Simulation summary

When an ordered MnSe0.5Te0.5(11-20) slab (space group No. 160) (8.5 Å slab) is calculated with DFT (PBEsol) (remark: not the ground state), the net magnetic moment μ is 2.45 Bohr magnetons per atom.
When a Li2Sn5(100) slab (space group No. 127) (10.2 Å slab) is calculated with PET-OMAD-S (machine-learned potential), the surface energy is 0.48 J/m2.